Calculated properties

Crystal	Symmetry	Case	Functional	Result
Sn2HgS3	I4/mmm	(100) surface, 5.9 Å film	GGA-PBEsol	workfunction 4.55 eV
Sr9CaSi6	C2/m	neutral Si interstitial, 32-atom cell	r²SCAN	density of electronic states g(E) within roughly 0.4 eV on either side of the Fermi level 0.472 states/eV per atom
Te(0001) surface	P3121	7.9 Å thin film	GGA-PBEsol	specific surface energy 0.75 J m⁻²
Cu7Ag3	P4/mmm	-	r²SCAN	density of electronic states g(E) within roughly 0.2 eV on either side of the Fermi level 0.305 states/eV per atom
Cu3SrSi2(10-10) surface	P63/mmc	7.0 Å thin film	r²SCAN	density of electronic states g(E) within roughly 0.2 eV on either side of the Fermi level 0.421 states/eV per atom
Pd2Co3Fe5(101) surface	P4/mmm	8.1 Å thin film	GGA-PBEsol	density of electronic states g(E) within roughly 0.2 eV on either side of the Fermi level 0.769 states/eV per atom; spin polarisation in the vicinity of the Fermi level -57.25 %
Ag2SrTe2	P-3m1	neutral tellurium vacancy (V_Te), vs. pure elements, 45 atoms/cell	GGA-PBEsol	defect formation enthalpy ΔHf 2.26 eV
Co2HfSc	P4/mmm	-	PET-OMat-S (machine-learned potential)	lowest q = 0 optical phonon frequency ν_opt (minus sign if imaginary) 108.2 cm⁻¹